| Compound | Space group | Case | Theory | Remark | Result |
|---|---|---|---|---|---|
| GeS₂ glass | - | reaction Ge-S + HBr → Ge-Br + H-S of one molecule with one Ge-S bond, for the bond with the lowest-energy transition state found | r2SCAN+rVV10 | barely checked against measurements; a learned potential made the glass; probably about 0.2 eV too low, to judge by coupled cluster on molecules; the molecule may have easier ways to react | energy barrier relative to the most stable pre-reaction complex at the bond 0.03 eV |
| ordered Hf₀.₅Zr₀.₅O₂ | Pc | F_O-F_O complex, polar orthorhombic phase, Hf and Zr in alternate (001) planes, charge -1, spin 1/2, on the O site with 1 Hf and 2 Zr at a mean 2.11 Å and the O site with 1 Hf and 2 Zr at a mean 2.11 Å, about C1 symmetry, nucleus: F with 1 Hf at 2.11 Å and 2 Zr at 2.14 to 2.32 Å, part of the defect, 2.32 Å from the atom with the most spin | r2SCAN on HSE06 geometries | this charge is never the stable one; in a test radical the isotropic part was over 25% off the all-electron value | isotropic ¹⁹F hyperfine coupling constant 56.8 MHz; axial component b of the fluorine-19 hyperfine interaction (A∥ = a_iso + 2b) 24.2 MHz |
| Ru(tmm)(CO)₃/purge/O₃/purge/H₂/purge sequence for thermal ALD of Ru on Ru(101̄1) | - | doses: 10 Pa for 2 s then 100 Pa for 10 s then 100 Pa for 10 s, with 5 s purges, tmm: trimethylenemethane | a mean-field microkinetic model on RPBE//rev-vdW-DF2 (worse than guessing on published processes) | this model missed its lab check; the model has no sink for the precursor's carbon, so any that stays limits growth; saturation is unsure, as dense layers rebuild the surface; self-limited growth | net growth per cycle (GPC) of Ru at 100 °C 2.6 atoms/nm²; net growth per cycle (GPC) of Ru at 200 °C 2.6 atoms/nm²; net growth per cycle (GPC) of Ru at 300 °C 2.0 atoms/nm²; net growth per cycle (GPC) of Ru at 400 °C 1.2 atoms/nm² |
| aqueous cleavage of the Si-H bond of SiH2(NH2)-H (a cluster model of hydrogen-rich nitride or polysilazane) by water | - | associative pathway in pure water, 3 extra explicit H2O | r2SCAN-D4/SMD//B3LYP-D4 | this method missed its lab check; probably overstates the barrier, as another protonated group would leave first | Gibbs free energy barrier at 25 °C (largest rise from the reactants or any preceding minimum) 78.5 kJ/mol; log10 k (Eyring, per bond, k in s⁻¹, 25 °C, pure water) -1.0 |
| third transition state in the aqueous cleavage of the Hf-O bond of HfF3-OSi(OH)3 (a cluster model of a silicate of Hf) by HF2⁻ | - | 3 further explicit waters, etchant at 1 mol/L, a path on which the metal first binds the new group; at this point: H transfer | ωB97M-V/SMD//B3LYP-D4 | - | Wiberg bond order (WBO) of the hafnium–oxygen bond to the leaving group 0.38; central Hf atomic charge (IAO) 1.88 e; intrinsic atomic orbital (IAO) charge of the departing oxygen -0.92 e |
| bare Pt(111) | - | ordered monolayer of the carboxylic acid C12H24O3 (R-COOH → RCOO* + ½ H2, R = 11-hydroxyundecyl), 5 molecules per nm², 1 per cell | BEEF-vdW on rev-vdW-DF2 geometries | this kind of calculation missed its lab check; such changes were mostly too negative | overlayer-induced change in work function ΔW -2.69 eV |
| wurtzite gallium(III) nitride | P6₃mc | Fe_Ga-Nᵢ complex, lowest-energy configuration for each charge state | HSE | not checked against measurements | relaxation volume of the defect with charge 0 10.7 Å³; slope of the defect formation energy versus biaxial strain in the (001) plane (tensile positive) for charge state 0 -98 meV/%; lowest slope of formation energy vs. tensile strain among defect orientations, uniaxial stress along [100], charge 0 -49 meV/%; dE_f/dε for uniaxial stress ∥ [100] (ε > 0 in tension, q = 0, max. over orientations) -2 meV/% |
| unsaturated Ga bond with As_2O back-bonds near the interface of Al₂O₃ on cation-terminated In₀.₅Ga₀.₅As(001) | - | 0.5 Å into the In0.5Ga0.5As from interface 2, the lower cation-terminated (001) face of In0.5Ga0.5As against Al2O3, total charge 0, reaction: Ga-H → bare Ga + H on a nearby anion | HSE06 + transition-state theory with a kT/h prefactor | one path at one site in one model; the products have a lower arrangement; not checked against measurements | log10(k_rev/s⁻¹) with zero-point energy correction at 125 °C 10.6; log10(k_rev/s⁻¹) with zero-point energy correction at 400 °C 11.7 |
| the reaction AlH3(N(CH3)3)* → AlH2(N(CH3)3)* + H* on Al-terminated D023-ZrAl3(110) | - | - | harmonic transition-state theory on r2SCAN+rVV10//rev-vdW-DF2 | the same calculation in rev-vdW-DF2 missed its lab check on barriers; only an estimate, as no saddle converged | log10(k_f/s⁻¹) at 200 °C 11.9; log10(k_f/s⁻¹) at 300 °C 12.0; log10(k_f/s⁻¹) at 400 °C 12.1; common logarithm of the rate constant of the back reaction in s⁻¹ per site, at 300 °C and unit coverages 10.8; log10 of the reaction probability per gas-surface collision at 300 °C 0.0 |
| amorphous InGaO_x (In/Ga = 1/5) | - | O atom (bonded to 1 In and 2 Ga; 3.37 Å from the defect) at interstitial H (charge +1; as a hydroxyl; nearest metals Ga at 2.4 Å, Ga at 2.5 Å, Ga at 2.6 Å, In at 2.8 Å and Ga at 2.8 Å) | HSE06 on r2SCAN geometries | such values missed their lab check; a learned potential made the glass | ¹⁷O NMR quadrupolar coupling parameter C_Q -5.00 MHz |
| bare Ag(111) | - | C atom (in CH3; bonded to 3 H, and to Ag of the surface) of the adsorbed product of the step AlMe3 → AlMe2* + Me*, coverage 0.87 per nm² | r2SCAN ΔSCF on r2SCAN+rVV10 geometries | its lab check passed, but had no case like this; the product may have lower forms | BE(C 1s) relative to the Fermi edge with single-line experimental calibration 282.58 eV |
| trisilicon tetranitride | - | primary N recoil, β-Si₃N₄, site on a C_3 axis, CN = 3 (Si), 182-atom cell, T = 0 K, initial velocity ≈3° off [1̄010], 50° from a PKA→neighbor bond, impact parameter b = 1.3 Å to Si at 1.1 Å along the path | r2SCAN molecular dynamics | not checked against measurements; may depend on what counts as a vacant site; the damage lies in a narrow window, as a stronger kick left none | E_d (Frenkel defect, not necessarily of the primary knock-on atom) 19.7 eV |
| a free-standing (101) film of 6 cation layers cut from anatase (I41/amd) TiO2 | - | 2×1 cell, bare, doped with 2 Sm for Ti and 1 O vacancy per 39 Å² cell, dopants in the middle layers | r2SCAN+rVV10 | not checked against measurements; the k-mesh can miss a band edge; 4f levels left out | E_vac − E_VBM at the surface with the higher E_vac 7.71 eV; E_vac − E_VBM at the surface with the lower E_vac 7.38 eV; electron affinity (EA) at the higher-vacuum-level face 5.01 eV; electron affinity E_ea of the termination with the lower vacuum energy 4.67 eV; theoretical band-gap energy (counting any surface states) 2.70 eV |
| atomic Cl on the Al-terminated γ-TiAl(110) surface | - | indices of the four-atom cell, 1.5 Cl atoms/nm², most stable site | rev-vdW-DF2 | - | Cl height above the topmost atoms of the clean surface 1.98 Å; shortest d(Cl–Al) 2.40 Å; partial charge on Cl from Bader analysis -0.87 e |
| a-InGaZnO₄ (cooling rate 270 K/ps) | - | Zn atom (neighbours O at 2.00, 2.01 and 2.02 Å; H at 1.68 Å; nearest metal Zn at 3.05 Å; 1.68 Å from the defect) at two interstitial H from a split H2 (charge 0; as one H on metal and a hydroxyl; the metals nearest to either H are Zn at 1.7 Å, In at 2.1 Å, Zn at 2.5 Å, Zn at 2.5 Å and In at 2.7 Å) | r2SCAN ΔSCF | not checked against measurements; a learned potential made the glass | Zn 2p core-level binding energy shift relative to the Zn average in the defect-free film 0.09 eV |
| bare W(110) surface | - | one impact of a neutral 75 eV Ar atom, normally incident, aimed 0.87 Å from a top-layer W atom and 0.84 Å from one 2.1 Å deep, substrate temperature 0 K, depths relative to the highest substrate atom, negative above it | r2SCAN molecular dynamics | one trajectory, not a mean | change in potential energy ΔU at t = 19.4 fs 39.91 eV; change in potential energy ΔU at t = 23.3 fs 18.54 eV; change in potential energy ΔU at t = 36.4 fs 24.77 eV; change in potential energy ΔU at t = 49.6 fs 17.94 eV; change in potential energy ΔU at t = 61.5 fs 23.16 eV; change in potential energy ΔU at t = 73.3 fs 24.00 eV |
| rutile SnO2 | P42/mnm | Cr on Sn's site, charge 0, spin 1, about D2h symmetry, nucleus: Cr with 6 O at 1.93 to 1.96 Å, part of the defect and with the most spin | HSE | transition-metal guests' couplings missed their lab check; the orbital term is left out, and may be large | Fermi contact hyperfine coupling of ⁵³Cr 29.3 MHz; anisotropic hyperfine constant b of ⁵³Cr (A∥ = a + 2b) -9.50 MHz |
| MgO | Fm-3m | Al on Mg's site next to a vacancy of O, charge +1 | r²SCAN | - | Bader charge of one O atom 3.8 Å from the defect center -1.68 e; average Bader charge of 3 Mg atoms 4.4 Å from the defect center 1.67 e |
| aqueous equilibrium [Al(C₆H₄O₂)₂(H₂O)₂]⁻ + C₆H₄O₂²⁻ ⇌ [Al(C₆H₄O₂)₃]³⁻ + 2 H₂O | - | ligand, in any protonation state: catecholate | LC-ωPBE-D3(BJ)/SMD//B3LYP-D4 with no outer waters | the same calculation in ωB97M-V/SMD missed its lab check; the method's mean absolute error on like measurements is 10.4 log units | base-10 logarithm of the binding constant K at 25 °C 21.5 |
| uncovered amorphous HfO₂ surface | - | etch step SF6(g) → F (on 1 Hf) + SF5 (on 1 Hf and 1 O) (SF6 breaking its S-F bond), periodic surface cell, 1.19 nm² in area | r2SCAN+rVV10 | not checked against measurements; a lower path may exist; one patch of a glass that a learned potential made | intrinsic barrier from the adsorbed state 1.41 eV; transition-state energy relative to the separated reactants 0.83 eV; activation barrier in the reverse direction 2.89 eV; overall energy barrier (largest energy rise from any state to any later state) 1.41 eV |
| single In atom adsorbed at the B step edge (triangular microfacet) of Al(111) | - | - | transition-state theory on r2SCAN+rVV10 | this method missed its lab check on barriers; the prefactor is assumed, and may be tenfold off | exchange rate per path for step descent at 25 °C 6e+08 s⁻¹; exchange rate per path for step descent at 100 °C 2.7e+09 s⁻¹; exchange rate per path for step descent at 250 °C 1.5e+10 s⁻¹; exchange rate per path for step descent at 400 °C 3.9e+10 s⁻¹ |
| tetragonal SrTiO3 | I4/mcm | Os on Ti's site, net spin 2 μB at charge +2 and 3 μB at charge +1 | DD-r2SCAN | depends on the cell's size; may include a distortion of the host itself; such values missed their lab check | vertical optical emission energy, conduction band to defect, charge +2 before capture 1.45 eV; vertical absorption energy for exciting an electron from the defect at charge +1 to the conduction band 3.24 eV; classical (Franck-Condon) emission energy for radiative hole capture at charge +1 0.52 eV; vertical hole photoionization energy of the defect in charge state +2 2.30 eV |
| wurtzite AlN | P63mc | Ti on Al's site next to interstitial H, charge +1, spin 1/2, about Cs symmetry, nucleus: Al with 4 N at 1.89 to 1.90 Å, 3.2 Å from the atom with the most spin, mean of 2 alike | HSE | this charge is never the stable one; the isotropic part lacks core polarization | a_iso(²⁷Al) 3.54 MHz; ²⁷Al anisotropic hyperfine constant b (A∥ = a + 2b) 0.66 MHz |
| initially bare Cu(111), then modified (added Cl: 13.7 per nm²) | - | recoil ejection of Cu from the surface, kick along the outward normal to the Cu atom, which has 4 Cu-Cl bonds to the surface and lies 1.10 Å below the highest atom, 0.66 nm² cell at 0 K | r²SCAN | - | pre-kick mean Cu-Cl bond length to the surface 2.31 Å; net atomic charge from Bader analysis of the Cu atom about to be kicked 0.75 e; mean Bader charge on the bonded Cl neighbors before the kick -0.54 e |
| amorphous In-Ga-Zn oxide (In:Ga:Zn = 2:3:1) | - | O atom (neighbours Ga at 1.86 Å (which has 4 O), Ga at 1.90 Å (4 O), Ga at 2.09 Å (5 O)), defect-free, quenched sample 7, 1 eV broadening, energy scale calibrated to ZnO's measured peak | r2SCAN with a full core hole | not checked against measurements; a learned potential made the glass | O K-edge absorption intensity at the top of peak 1 of 3 (as a cross section) 1.56 Mb; peak absorption cross section at the oxygen K edge (2nd peak out of 3) 0.87 Mb; maximum cross-section of the 3rd of 3 peaks in the O K-edge absorption spectrum 0.52 Mb |
| 4H-SiC | P63mc | Cl on C's site next to interstitial F, on the hexagonal site of C, net spin 0 μB at charge 0 and 1 μB at charge -1, in a metastable form at charge 0 | HISS | a lower electronic state was found; such values missed their lab check | ΔE_rel at q = 0, initial geometry q = -1 0.70 eV; dimensionless Huang–Rhys coupling constant S for the defect relaxing in charge state 0 from its charge -1 geometry 14; ħΩ (charge 0, 0/-1 configuration coordinate) 47 meV; ΔE_rel at q = -1, initial geometry q = 0 0.56 eV; dimensionless Huang–Rhys coupling constant S for the defect relaxing in charge state -1 from its charge 0 geometry 11; ħΩ (charge -1, 0/-1 configuration coordinate) 44 meV |
| c-elemental silicon | - | N_Si-Sn_Si complex, spin state with total moment 1 μB for defect charge 0 and 0 μB for defect charge -1 | r²SCAN | from an extrapolated curve; such barriers missed their lab check, and real ones can be far lower | E_b,p (classical, CC diagram, q = -1 before capture) 0.24 eV |
| one Mn interstitial in porous carbon-doped oxide (SiCOH) with a methyl-to-Si ratio of 2/3 | - | q = +1 e, averaged over the simulation cells | r²SCAN | not checked against measurements; the glass is a bond-switching model; a lower path may be missing | diffusion barrier for 10 Å of travel starting at the global-minimum site 0.75 eV |
| beta-Ga2O3 | C2/m | Fe on Ga's site next to Ge on Ga's site, charge 0, spin 2, on the Ga site with 4 O at a mean 1.84 Å and the Ga site with 6 O at a mean 2.00 Å, about C1 symmetry, nucleus: Ge with 4 O at 1.73 to 1.78 Å, part of the defect, 3.32 Å from the atom with the most spin | DD-PBE0 on HSE06 geometries | - | germanium-73 quadrupole coupling constant (QCC) 27.5 MHz; ∫(ρ↑ − ρ↓) dV over the atom's Voronoi cell 0.003 electrons |
| cubic gallium(III) arsenide | - | Fe_Ga, lowest-energy configuration for each charge state | HSE | - | isotropic elastic dipole in charge state -1 with the Fermi level at the VBM (positive for lattice expansion) 0.4 eV |
| B4 zinc(II) oxide | - | P_O, N↑ − N↓ equivalent to 0 μB at q = +3 and 1 μB at q = +2, higher-lying local minimum at q = +3 | HSE | the same atoms are lower as another defect; a lower electronic state was found; it has rearranged away from the named sites; one charge is never the lowest (negative U); one vibration describes it poorly; such barriers missed their lab check, and real ones can be far lower | E_b,p (classical, CC diagram, q = +2 before capture) 0.34 eV |
| tetragonal titanium trialuminide | I4/mmm | isolated [110] nanowire with a diameter of 0.47 nm, made, D0₂₂ phase, 6 atoms per 1D unit cell, Al₄Ti₂ | PBEsol on rescaled r2SCAN geometries | partly reconstructed from the ideal cut; another spin state competes | smearing-broadened DOS(E_F) for an in-gap Fermi level 0.393 states/(eV atom) |